Calculated properties

We ran r²SCAN on an N dangling bond (backed by two Si) with added OH near the interface of nitrided SiO2 on Si(001) (2.0 Å into the amorphous SiO2 from interface 2) (remark: one site in one model; the site was built around H, so may be tight; a lower structure may be missing; not checked against measurements) and found that its passivation reaction energy (negative = exothermic) with O2 and H2 molecules as reservoirs, EF at mid-gap of Si is -1.17 eV and its H2O passivation energy E_pass with 1/2 H2 evolved (EF = Ev + Eg/2 of Si, exothermic if negative) is 1.32 eV.

We ran HSE06 on a Si dangling bond (backed by three C) with added OH near the interface of SiO2 on the polar faces of 4H-SiC (model 2) (0.8 Å into the 4H-SiC from interface 1, the Si face, (0001), of 4H-SiC against SiO2) (remark: one site in one model; the site was built around H, so may be tight; a lower structure may be missing; its depth differs with its charge; not checked against measurements) and found that its passivation reaction energy (negative if exothermic) exchanging atoms with O2 molecules and H2 molecules (Fermi level at mid-gap of 4H-SiC) is -4.14 eV and its passivation energy ΔE_pass with H2O as precursor and 1/2 H2 as by-product (negative = exothermic), EF at midgap of 4H-SiC is -1.53 eV.